[r2SCAN on HSE06 geometries] low quartz (O₂Si), complex formed by F at an interstitial site and N replacing O, charge +1, spin 1/2, about C1 symmetry, nucleus: F with 1 N at 1.33 Å, part of the defect, 1.33 Å from the atom with the most spin (remark: in a test radical the isotropic part was over 25% off the all-electron value): a_iso(¹⁹F) = 238 MHz, axial component b of the fluorine-19 hyperfine interaction (A∥ = a_iso + 2b) = 331 MHz